Computed values

finite-field PBEsol run on hydroxylated α-cristobalite SiO2(101) (single silanols, 4.9 OH/nm²), those unreacted O-H bonds that were held in place (4 per cell) around the step O-H* + SiMe2(NMe2)2 → O-SiMe(NMe2)2* + CH4, A_cell = 1.6 nm² (remark: not checked against measurements; the product may have lower forms; each bond is taken as a local mode) finished: total IR int. of their str. modes (after step, out-of-plane E-field) = 18 km/mol
finite-field PBEsol run on otherwise H-passivated (110) surface of Ge, those unreacted Ge-H bonds that were held in place (9 per cell) around the step AsH3(g) → AsH2* + H* (at two bonded surface atoms (bare Ge and bare Ge)), A_cell = 1.4 nm² (remark: not checked against measurements; the product may have lower forms; each bond is taken as a local mode) finished: total IR int. of their str. modes (after step, out-of-plane E-field) = 112 km/mol
finite-field PBEsol run on otherwise H-passivated (110) surface of Si, those unreacted Si-H bonds that were held in place (8 per cell) around the step Cl* + H* → HCl(g) (at two bonded surface atoms (Si-Cl and Si-H)), A_cell = 1.3 nm² (remark: not checked against measurements; the product may have lower forms; each bond is taken as a local mode) finished: total IR int. of their str. modes (after step, out-of-plane E-field) = 57 km/mol